Calculated properties

1. beta-N4Si3, +1.2% biaxial strain parallel to (0001): GFN1-xTB (tight binding) E(ε) − E(0) 4.149 meV per atom, mean in-plane stress σ_∥ (positive = tensile) 4.820 GPa
2. AlIn3N4 (Pm, #6), uniaxial [010] strain of -2.25%, laterally clamped: PET-MAD-S 1.6 (machine-learned potential) E(ε) − E(0) 5.777 meV per atom, tension-positive uniaxial stress -5.889 GPa
3. Ba2FeMnO6 (P4/mmm, #123), uniaxial [100] strain of -2.4%, laterally clamped: PET-OMat-S (machine-learned potential) E(ε) − E(0) 4.829 meV per atom, tension-positive uniaxial stress -5.135 GPa
4. spinel CdS4Y2 (Fd-3m, #227), -3% biaxial strain parallel to (001): PET-OMat-S (machine-learned potential) E(ε) − E(0) 10.71 meV per atom, mean in-plane stress σ_∥ (positive = tensile) -2.273 GPa
5. Cd3Se4Zn (I-42m, #121), uniaxial [110] strain of -2.4%, laterally clamped: LDA E(ε) − E(0) 3.188 meV per atom, tension-positive uniaxial stress -1.910 GPa
6. GeMgN2 (P3m1, #156), uniaxial [0001] strain of +1.6%, laterally clamped: PET-OMat-S (machine-learned potential) E(ε) − E(0) 2.705 meV per atom, tension-positive uniaxial stress 4.198 GPa
7. SnSi4C5 (R3m), +3% biaxial strain in the (0001) plane: GFN1-xTB (tight binding) E(ε) − E(0) 30.21 meV per atom, mean in-plane stress σ_∥ (positive = tensile) 13.10 GPa
8. In3GaTe2Se2 (P3m1), +2.4% biaxial strain in the (0001) plane: r²SCAN+D3(BJ) E(ε) − E(0) 7.935 meV per atom, mean in-plane stress σ_∥ (positive = tensile) 1.624 GPa
9. CuAlCl4 (P-42c), +4.5% shear strain between [001] and [110]: PET-OMat-S (machine-learned potential) E(ε) − E(0) 1.685 meV per atom, τ 0.446 GPa
10. MgAlPO5 (P21/c), +1.12% shear strain between [010] and [001]: PET-OMat-S (machine-learned potential) E(ε) − E(0) 0.237 meV per atom, τ 0.520 GPa
11. MgZnO2 (Cm), +2% biaxial strain in the (100) plane: PET-MAD-S 1.6 (machine-learned potential) E(ε) − E(0) 5.287 meV per atom, mean in-plane stress σ_∥ (positive = tensile) 3.405 GPa
12. Cu2GaAlO4 (P-3m1), +3% biaxial strain in the (0001) plane, other dimensions held: MACE-MPA-0 (machine-learned potential) E(ε) − E(0) 17.68 meV per atom, mean in-plane stress σ_∥ (positive = tensile) 8.086 GPa
13. AlInN2 (P3m1, #156), (0001) plane strained biaxially by +2%, remaining dimensions unchanged: PET-OMat-S (machine-learned potential) E(ε) − E(0) 11.01 meV per atom, mean in-plane stress σ_∥ (positive = tensile) 6.404 GPa
14. cuprite (Cu2O), +2.4% biaxial strain parallel to (111): PET-OMAD-S (machine-learned potential) E(ε) − E(0) 1.125 meV per atom, mean in-plane stress σ_∥ (positive = tensile) 0.401 GPa
15. Cd4PbS4Se (I-4m2, #119), -1.5% biaxial strain parallel to (100): SevenNet-l3i5+D3(BJ) (machine-learned potential) E(ε) − E(0) 2.215 meV per atom, mean in-plane stress σ_∥ (positive = tensile) -0.836 GPa
16. SnCuO2, sheet, -1.2% uniaxial strain in its plane, at right angles to a shortest lattice vector: MACE-MPA-0 (machine-learned potential) E(ε) − E(0) 0.599 meV per atom, uniaxial membrane stress (negative in compression) -0.425 N/m
17. hcp Ag, under uniaxial strain of +1% in the [0001] direction: PET-OMAD-S (machine-learned potential) E(ε) − E(0) 0.798 meV per atom, tension-positive uniaxial stress 1.575 GPa
18. CV2 (P-3m1, #164), +1.5% biaxial strain parallel to (0001): GFN1-xTB (tight binding) E(ε) − E(0) 4.819 meV per atom, mean in-plane stress σ_∥ (positive = tensile) 3.901 GPa
19. In3SSeTe (Cm, #8), (100) plane strained biaxially by +2%, remaining dimensions unchanged: PET-MAD-S 1.6+D3(BJ) (machine-learned potential) E(ε) − E(0) 4.051 meV per atom, mean in-plane stress σ_∥ (positive = tensile) 1.008 GPa
20. LaNbO4 (I41/a), -1% biaxial strain in the (001) plane: PBE E(ε) − E(0) 2.282 meV per atom, mean in-plane stress σ_∥ (positive = tensile) -2.359 GPa
21. Al3Cu2 (P-3m1, #164), (0001) plane strained biaxially by +1.6%, remaining dimensions unchanged: PET-OMat-S (machine-learned potential) E(ε) − E(0) 5.586 meV per atom, mean in-plane stress σ_∥ (positive = tensile) 3.505 GPa
22. FeMnNi2 (Pmmm, #47), (100) plane strained biaxially by +2%, remaining dimensions unchanged: PET-OMat-S (machine-learned potential) E(ε) − E(0) 9.831 meV per atom, mean in-plane stress σ_∥ (positive = tensile) 6.561 GPa
23. AlGaO3 (Cm, #8), +1% biaxial strain parallel to (001): PBEsol E(ε) − E(0) 1.996 meV per atom, mean in-plane stress σ_∥ (positive = tensile) 3.518 GPa
24. Cs2MgH2F2 (I4/mmm), -3% uniaxial strain along [001]: PBEsol E(ε) − E(0) 2.197 meV per atom, tension-positive uniaxial stress -1.154 GPa